Simulation summary

compound, symmetry, functional, remark, net spin moment [μB/atom]
Lu2Cu6In3GaO12, "P-31m, trigonal", r²SCAN+U, -, 0.00
ordered Ba0.2Ca0.8Se, "R-3m, rhombohedral", DFT (r2SCAN), -, 0.00
HfTiTe, "P4/nmm, tetragonal", r²SCAN+D4, the magnetic order is undecided, 0.00
Sr2Pr2As3Br, "R-3m, rhombohedral", r²SCAN+rVV10, 4f moments left out, 0.00
Pt4TeSe3, R3m, vdW-DF3-opt2, -, 0.00
Na2ZnB6, "P4/mmm, tetragonal", DFT (r2SCAN), -, 0.00
KRh2VO6, Cmc21, r²SCAN+U, -, 0.00
MgZn7Pd2O10, "P-4m2, tetragonal", DFT (r2SCAN), -, 0.00
Tl6Ge2O7, P-3, DFT (r2SCAN), -, 0.00
magnesium molybdate, "R-3c, rhombohedral", DFT (r2SCAN), -, 0.00
LaAcO2Te, "Cmcm, orthorhombic", r²SCAN+rVV10, -, 0.00
NdTiTaO6, C2, r²SCANh, 4f moments left out, 0.00
Mg4Pd5Sn4, "P-43m, cubic", DFT-PBEsol, -, 0.00
LaYIn2Bi2Sb2, "Pm, monoclinic", r²SCAN+rVV10, -, 0.00
MoNF, "Pc, monoclinic", DFT (r2SCAN), -, 0.00
Tl2Hg4AlBr4Cl5, "P1, triclinic", HSEsol, -, 0.00
KNaLiP7, "P-1, triclinic", DFT (r2SCAN), -, 0.00
Hf2Ge3, Pmmn, r²SCAN+rVV10, -, 0.00
Cs3CuSiSe4, "Cm, monoclinic", DFT (r2SCAN), -, 0.00
NaPt2S3, "P-3m1, trigonal", optB86b-vdW, -, 0.00
Mg4ZnSeS4, "R3m, rhombohedral", hybrid DFT (HSE06), -, 0.00
Cd3Be11Te14, "P-4m2, tetragonal", r²SCAN+rVV10, -, 0.00
La2Tm6CP6, "Fm-3m, cubic", DFT (r2SCAN), 4f moments left out, 0.07
ReB, "P6_3/mmc, hexagonal", DFT (r2SCAN), -, 0.00